DFT results

Au2 Sc1 Zr1 (Pm, monoclinic)
functional: r2SCAN
magnitude of C_Q(Zr): 5.48 MHz
frequency of the uppermost Zr NQR line: 1.51 MHz

SrCu(SO4)2 (P-1)
functional: r2SCAN+U
magnitude of C_Q(Cu): 127 MHz
frequency of the uppermost Cu NQR line: 63.5 MHz
electric field gradient (EFG) V_zz at sulfur nuclei: -1.13 ×10²¹ V/m²
quadrupole asymmetry parameter for sulfur: 0.83
magnitude of C_Q(S): 1.90 MHz
frequency of the uppermost S NQR line: 1.05 MHz

B2 Co4 Ta1 (Cmmm, orthorhombic)
functional: r2SCAN
magnitude of C_Q(B): 0.327 MHz
frequency of the uppermost B NQR line: 0.165 MHz

ordered LaPt2Sn1.5Ge0.5 (P-4m2, tetragonal)
functional: r2SCAN
magnitude of C_Q(Ge): 29.0 MHz
frequency of the uppermost Ge NQR line: 4.83 MHz

Au1 Mg2 Sr1 (Cmcm, orthorhombic)
functional: r2SCAN
magnitude of C_Q(Mg): 4.95 MHz
frequency of the uppermost Mg NQR line: 1.35 MHz

CaIn6Bi (Cmmm)
functional: r2SCAN
magnitude of C_Q(Bi): 265 MHz
frequency of the uppermost Bi NQR line: 42.7 MHz

Co2 Ni1 Pd6 (Fmmm, orthorhombic)
functional: r2SCAN
magnitude of C_Q(Ni): 7.15 MHz
frequency of the uppermost Ni NQR line: 3.60 MHz

Ti2NbFe5B2 (P4/mbm)
functional: r2SCAN
magnitude of C_Q(Nb): 3.01 MHz
frequency of the uppermost Nb NQR line: 0.501 MHz
electric field gradient (EFG) V_zz at boron nuclei: -0.08 ×10²¹ V/m²
quadrupole asymmetry parameter for boron: 0.93
magnitude of C_Q(B): 0.076 MHz
frequency of the uppermost B NQR line: 0.043 MHz

Ba2 K2 Se6 U1 (C2/m, monoclinic)
functional: r2SCAN+rVV10
magnitude of C_Q(Ba): 34.7 MHz
frequency of the uppermost Ba NQR line: 17.7 MHz
electric field gradient (EFG) V_zz at uranium nuclei: -2.08 ×10²¹ V/m²
quadrupole asymmetry parameter for uranium: 0.26

Ru1 Sn1 Zr1 (P4/nmm, tetragonal)
functional: r2SCAN
magnitude of C_Q(Ru): 53.0 MHz
frequency of the uppermost Ru NQR line: 15.9 MHz
electric field gradient (EFG) V_zz at tin nuclei: -4.48 ×10²¹ V/m²
quadrupole asymmetry parameter for tin: 0.00

B4 H20 K2 Mg1 N4 (I41/a, tetragonal)
functional: r2SCAN
magnitude of C_Q(Mg): 3.36 MHz
frequency of the uppermost Mg NQR line: 1.01 MHz
electric field gradient (EFG) V_zz at boron nuclei: 0.71 ×10²¹ V/m²
quadrupole asymmetry parameter for boron: 0.16
magnitude of C_Q(B): 0.701 MHz
frequency of the uppermost B NQR line: 0.352 MHz

Ir2 Nb1 Ni1 (P4/mmm, tetragonal)
functional: r2SCAN
magnitude of C_Q(Ni): 0.516 MHz
frequency of the uppermost Ni NQR line: 0.258 MHz

O6 Ru1 Sc1 Sr1 (P312, trigonal)
functional: r2SCAN
magnitude of C_Q(Sc): 5.68 MHz
frequency of the uppermost Sc NQR line: 1.22 MHz
electric field gradient (EFG) V_zz at ruthenium nuclei: -0.44 ×10²¹ V/m²
quadrupole asymmetry parameter for ruthenium: 0.00
magnitude of C_Q(Ru): 4.92 MHz
frequency of the uppermost Ru NQR line: 1.48 MHz

Al3 Ga2 Hf2 (C2/m, monoclinic)
functional: r2SCAN
magnitude of C_Q(Ga): 10.6 MHz
frequency of the uppermost Ga NQR line: 5.63 MHz

Sr2LaAg6 (P6/mmm)
functional: r2SCAN
magnitude of C_Q(La): 14.1 MHz
frequency of the uppermost La NQR line: 3.03 MHz
electric field gradient (EFG) V_zz at silver nuclei: 8.99 ×10²¹ V/m²
quadrupole asymmetry parameter for silver: 0.26

Br7 Cs1 Hg2 K2 (I4/mmm, tetragonal)
functional: r2SCAN+rVV10
magnitude of C_Q(K): 0.999 MHz
frequency of the uppermost K NQR line: 0.499 MHz